r²SCAN on HSE06 geometries predicts that a nearest-neighbor Se(Si)–Bi(Si) pair in Si (charge 0, spin 1/2, about C3v symmetry, nucleus: Si with 4 Si at 2.35 to 2.36 Å, 3.85 Å from the atom with the most spin, mean of 3 alike) (remark: probably depends on the cell's size) has a net spin within the atom's Voronoi cell of 0.011 electrons. TASK predicts that Ga vacancy near the pseudomorphic Al0.25Ga0.75N/GaN(0001) interface (GaN side of interface 2, the N-face (000-1) of GaN facing Al0.25Ga0.75N, 1.6 Å in, 4 N neighbours) (remark: one site in one model; the same calculation in HSE06 missed its lab check) has a (0/-1) charge transition level above the VBM of GaN of 0.84 eV, a (-1/-2) charge transition level above the VBM of GaN of 1.30 eV and a (-2/-3) charge transition level above the VBM of GaN of 1.74 eV. r²SCAN+rVV10//rev-vdW-DF2 predicts that the reaction SiH3CH3* → SiH2CH3* + H* on Si-terminated tetragonal MoSi2(112) precovered with 4.0 PF3 per nm² (1.24 nm² cell) (remark: the same calculation in rev-vdW-DF2 missed its lab check on clean surfaces' barriers; the layer has a lower arrangement that the search missed; the surface itself rearranges; counts from the reactant's rearranged layer; the top may be too high, as its layer is in a higher form than the reactant's; the search may have missed a lower arrangement of the layer; only an estimate, as no saddle converged) has a transition-state level on the energy profile, with the gas-phase reactant as zero of 0.31 eV. transition-state theory with Eckart tunneling on PBE0-D3(BJ)//ωB97X-D3(BJ) predicts that the gas-phase Rh(hfac)(CO) + H2O oxidative addition yielding RhH(hfac)(OH)(CO) (hfac: hexafluoroacetylacetonate) (remark: the same calculation in ωB97M-V missed its lab check on rates; may be far slower at low pressure) has a log10 of the high-pressure-limit rate constant (cm³ molecule⁻¹ s⁻¹) at 100 °C of -15.7, a log10 of the high-pressure-limit rate constant (cm³ molecule⁻¹ s⁻¹) at 200 °C of -15.3, a log10 of the high-pressure-limit rate constant (cm³ molecule⁻¹ s⁻¹) at 300 °C of -15.0 and a log10 of the high-pressure-limit rate constant (cm³ molecule⁻¹ s⁻¹) at 400 °C of -14.7. DD-RSH-CAM predicts that C(Al) in alpha-AlF3 (space group R-3c, rhombohedral) (remark: an unsure finite-size correction; the host's gap may be too wide; this method missed its lab check) has an ε(−3/−5) − E_v of 13.92 eV and an E_c − ε(−3/−5) of 1.61 eV. optB88-vdW//rev-vdW-DF2 gives the CH3CH* + O* → CH2CH* + OH* step on the (100) surface of Ir (remark: not checked against measurements) an energy of reaction with all species adsorbed separately of -0.38 eV. r2SCAN meta-GGA predicts that an O atom (bonded to 1 In and 3 Zn at 1.91 to 2.17 Å) in a-InGaZnO4 cooled at a rate of 3 × 10¹² K/s (non-defective cell, melt-quench realization 6) (remark: such values missed their lab check; a learned potential made the glass) has a C_Q(¹⁷O) of 1.62 MHz and an EFG tensor asymmetry of 0.67. rev-vdW-DF2 predicts that NH3(ads) → NH2(ads) + H(ads) on Ru(0001) at a F precoverage of 11.8 nm⁻² (slab cell with a surface area of 1.02 nm²) (remark: this method missed its lab check on clean surfaces' barriers; the barrier may be too high, as the path starts above the reactants' lowest state) has an activation energy (E_a) relative to the adsorbed reactant state of 2.52 eV, a reverse activation energy relative to the separately adsorbed products of 0.86 eV, a transition-state level on the energy profile, with the gas-phase reactant as zero of 0.36 eV and a change in apparent activation energy relative to the clean surface, both measured from the gas phase of 0.33 eV. HSE06 ΔSCF predicts that a Si atom (bonded to 4 Si at 2.34 to 2.36 Å; 3.8 Å from the defect's centre; 6.5 Å into the Si from the other interface) at a Si vacancy (charge -1; spin moment 1 μB; 8.6 Å into the Si from the interface) in a stack of SiO2 on Si(110) (remark: atoms' shifts narrowly missed their lab check; one small model of the interface; the mean of any spin-split line; the frozen core made Si's shifts 12% too large in test molecules) has a Si 2p CLS vs. the average BE inside defect-free Si of -0.45 eV. r2SCAN meta-GGA gives an O atom (bonded to 2 In and 2 Ga; to 1 In and 2 Ga without the defect; 4.00 Å from the defect) at interstitial H (charge +1; as a hydroxyl; nearest metals Ga at 2.5 Å, In at 2.7 Å, In at 2.7 Å, Ga at 2.8 Å and In at 3.1 Å) in amorphous oxide of In and Ga in the atomic ratio 1:1 (remark: not checked against measurements; a learned potential made the glass; without the cell's charged background, about 0.2 eV higher per unit of positive charge; with the core hole its sign may differ) an initial-state chemical shift of the O 1s binding energy from its mean in the defect-free film of 0.29 eV and a defect-induced initial-state shift in the O 1s binding energy of the same atom of 0.01 eV. RPBE on r²SCAN geometries predicts that Ta(W) in W2C (space group P-31m, trigonal) (chemical-potential range limited by precipitation of the pure elements or by vacancies forming spontaneously, without other compounds as competing phases) (remark: not checked against measurements) has a dissolution energy of Ta from bulk Ta (W-rich) of -1.07 eV and a dissolution energy of Ta from bulk Ta (C-rich) of -1.12 eV. r2SCAN meta-GGA predicts that the recoil ejection of Ga from the surface of adsorbate-free GaAs(110) (Ga recoil at polar 25° from the outward normal, random open azimuth, Ga 0.66 Å below the topmost atom with 3 bonds to surface As atoms, 1.35 nm² slab cell, 0 K) (remark: on a coarse k-mesh that may miss the band edges) has a calculated slab band gap before the recoil of 1.73 eV. HSE06 hybrid DFT predicts that a nearest-neighbor Zr(Si)–C(O) pair in alpha-quartz SiO2 (space group P3_221, trigonal) (charge +1, spin 1/2, about C1 symmetry, nucleus: O with 1 Si at 1.61 Å and 1 Zr at 1.93 Å, 2.8 Å from the atom with the most spin) (remark: a lower, rearranged state exists) has an isotropic hyperfine parameter a for ¹⁷O of -8.09 MHz, an A_dip(¹⁷O) (A∥ = A_iso + 2A_dip) of -4.95 MHz, an electric quadrupole interaction constant eQV_zz/h of O-17 of -2.97 MHz, an asymmetry parameter of the electric-field-gradient (EFG) tensor of 0.39, a net spin within the atom's Voronoi cell of 0.035 electrons and a local s-channel spin population (PAW-sphere projection) of 0.001 electrons. r2SCAN meta-GGA gives an In atom (bonded to 6 O at 2.10 to 2.33 Å) in non-crystalline In–Ga–Zn oxide with [In]:[Ga]:[Zn] = 5:1:3 (non-defective cell, melt-quench realization 6) (remark: such values missed their lab check, which had only other elements; a learned potential made the glass) a ¹¹⁵In C_Q of 162 MHz and an EFG tensor asymmetry of 0.87. optB88-vdW on rev-vdW-DF2 geometries gives an ordered monolayer of the sulfonic acid C18H38O3S (R-SO3H → RSO3* + H*, R = octadecyl, H* on a surface anion) on bare α-Al2O3(1-102) slab (remark: this kind of calculation missed its lab check) an energetically most favourable coverage on a per-molecule basis, of 2.74 and 4.11 of 4.11 molecules/nm². rev-vdW-DF2//r²SCAN+rVV10 gives the ligand transfer O* + SiF4 → O-SiF3* + F*, which hands F to a top In atom (originally bonded to 5 O) on clean In2O3(111) surface of the bixbyite phase (1.78 nm² slab cell) (remark: not checked against measurements; a higher saddle may lie on the way; the ligand ends on another atom; the saddle covers only a later part of the step; the saddle covers only part of the step) a reverse activation barrier, E_a,rev of 0.83 eV. HSE06 hybrid DFT predicts that diffusion of interstitial Ti in cubic Sc2O3 (space group Ia-3, cubic) (path: the lowest for long-range travel, charge +2) (remark: not checked against measurements) has a migration barrier E_m of 2.13 eV and a ΔV_m (> 0 if the migration barrier rises under compression) of 2.6 Å^3. PBE0-D3(BJ)//ωB97X-D3(BJ) predicts that the reactant complex of the gas-phase abstraction Ru(C2H5)Cp(CO)2 + Br → Ru(CH3CH)Cp(CO)2 + HBr (doublet state) (remark: not checked against measurements) has an enthalpy minus the summed enthalpies of the isolated reactants, all at 298 K of -71.2 kJ mol⁻¹. RPBE predicts that Bi_5/(2×1)-O/W(110) (θ_O = 0.5 ML, O at 3-fold hollow sites) (lowest-energy isomer identified, without surface reaction) (remark: the same calculation in r2SCAN+rVV10 missed its lab check; a larger cell may hold a lower, longer shape; a cluster changed between flat and heaped in this method; the flat form isn't level) has an adatom detachment energy (one atom, final state an isolated adatom) of -0.09 eV. optB88-vdW on rev-vdW-DF2 geometries gives an ordered monolayer of the carboxylic acid C12H22O2 (R-COOH → RCOO* + ½ H2, R = undec-10-enyl) on unmodified aluminum (111) (Γ = 3.63 molecules nm⁻², 1/cell) (remark: this kind of calculation missed its lab check; such changes were mostly too negative; noisy by about 0.05 eV; a thicker slab binds a little more weakly) a Φ_coated − Φ_uncoated of -1.26 eV. harmonic transition-state theory on r²SCAN+rVV10//rev-vdW-DF2 gives PF2(ads) → PF(ads) + F(ads) on Al-terminated NiAl(100) (remark: the same calculation in rev-vdW-DF2 missed its lab check on barriers; an adsorbate has partly split; further bonds break past the saddle) a lg(k_fwd/s⁻¹) at 200 °C of 12.5, a lg(k_fwd/s⁻¹) at 300 °C of 12.6 and a lg(k_fwd/s⁻¹) at 400 °C of 12.7. r²SCAN+rVV10 gives 1H-WS2 monolayer (free-standing) with two nearest-possible S vacancies on opposite faces, plus one Br atom (at the penetration transition state) (remark: bonds of the sheet break open; new bonds form within the sheet; an electronic state is unsure; within the noise) a 3rd highest harmonic frequency of the guest with the sheet frozen, imaginary given as negative of -22 cm⁻¹. rev-vdW-DF2 gives the band of the in-plane vibration of H bonded to three Mo (mixed with the up-and-down vibration of H bonded to three Mo; the 3rd highest in wavenumber of 3 such; one mode per cell) at the reacting site after the step SiH2* → SiH* + H* (earlier: SiH4 dissociates at its bond to H, then the fragment gives H to the face) on Mo(110) (clean) (1.1 nm² per periodic cell) (remark: not checked against measurements; the product may have lower forms) an I_IR per cell (E ⊥ surface) of 0.4 km/mol. a collision-limit estimate on CCSD(T)//PBE0-D3(BJ) with Lindemann falloff gives the gas-phase reaction PtO → Pt + O (remark: not checked against measurements; a large T1 diagnostic; the program warned about an electronic state; spin-orbit coupling is treated only roughly; a ground state's spin is unsure) a log k upper limit (base 10, k in s⁻¹) at 300 °C and 100 Pa N2 of -26.1. HSE06 on r²SCAN+rVV10 geometries predicts that vacancy-compensated Ge-doped ZnO in the layered hexagonal phase, kept flat, with 2.08% Ge and 2.08% vacancies per cation site (zero pressure, one Zn46GeO48 SQS) (remark: not checked against measurements) has a total energy difference with respect to the wurtzite phase of 115.6 meV per formula unit. r2SCAN meta-GGA gives the 8 non-hydroxyl O atoms (those within 4 Å of the defect) at interstitial H (charge -1; as a hydroxyl; nearest metals Zn at 2.5 Å, In at 2.6 Å, In at 2.8 Å, Zn at 2.8 Å and In at 3.5 Å) in amorphous In-Zn oxide (In:Zn = 1:1) (remark: not checked against measurements; a learned potential made the glass; it may ionize in a larger cell; metals trap two of the electrons, and in HSE06 such forms are almost never as stable as charge +1; includes a lasting rearrangement of the glass; without the cell's charged background, about 0.2 eV higher per unit of positive charge) a mean O 1s ΔBE (initial state, same atoms, defective minus defect-free) of 0.24 eV. ωB97M-V//ωB97X-D3(BJ) predicts that the gas-phase dissociative electron attachment e⁻ + TiCl3(hfac) → TiCl2(hfac)⁻ + Cl (hfac: hexafluoroacetylacetonato) (remark: not checked against measurements; spin-contaminated) has a thermochemical threshold at 0 K of -0.16 eV. HSE06 hybrid DFT predicts that a nearest-neighbor Cu(i)–Al(Hf) pair in baddeleyite-type HfO2 (charge -1, spin 1/2, about C1 symmetry, nucleus: O with 1 Al at 1.89 Å, 1 Cu at 1.95 Å and 2 Hf at 2.12 to 2.16 Å, 1.95 Å from the atom with the most spin) (remark: this charge is never the stable one) has a ¹⁷O HFC principal value A_ii (lowest in magnitude) of -12.8 MHz, a ¹⁷O HFC principal value A_ii (second largest in magnitude) of -13.1 MHz, a largest-magnitude principal value of the ¹⁷O hyperfine tensor of -44.2 MHz and an A_iso^core(¹⁷O) of 8.30 MHz. harmonic transition-state theory on optB88-vdW//rev-vdW-DF2 gives the reaction Hf(cyclo[C(CH2)CHCHCHCH])(MeCp)* → Hf(MeCp)* + cyclo[C(CH2)CHCHCHCH]* on Si-terminated HfSi(210) (axes b < c < a) (remark: the same calculation in rev-vdW-DF2 missed its lab check on barriers) a log10 of the reverse reaction rate per site in s⁻¹ at unit coverages and 300 °C of 9.1. r²SCAN on HSE06 geometries gives a nearest-neighbor Si(Ge)–Ga(Ge) pair in rutile GeO2 (charge +1, spin 1, about Cs symmetry, nucleus: Ge with 6 O at 1.82 to 1.98 Å, 1.98 Å from the atom with the most spin) (remark: the isotropic part lacks core polarization) an isotropic ⁷³Ge hyperfine constant of 4.10 MHz and an anisotropic ⁷³Ge hyperfine coupling constant b (A∥ = a + 2b) of 0.13 MHz. r2SCAN meta-GGA gives orthorhombic ZrO2 (Pca21, No. 29) with 12.5% of its cations replaced by Al, one (001) cation plane being filled before the adjacent one is started, and 3.12% of its O sites left vacant to balance the charge (σ = 0, Zr28Al4O62 supercell) (remark: not checked against measurements; the polar phase is strongly distorted; uncertain, as one strain is very soft) a Hill-averaged bulk modulus of 172 GPa and an isotropic aggregate shear modulus, (G_V + G_R)/2 of 67 GPa. DFT-LDA predicts that tetragonal P42/nmc ZrO2 with Sc and W substituting 6.25% and 3.12% of the cations, respectively (zero pressure, one Zr29Sc2WO64 SQS) (remark: the same calculation in r2SCAN+rVV10 missed its lab check; the cell is held, and may deform if free) has a ⟨ε^S⟩, static relative permittivity of 41.8, a smallest principal value of ε_r^S (static) of 22.8, an intermediate principal value of the clamped static dielectric tensor of 49.2 and an ε_max^S (static, largest principal value) of 53.5.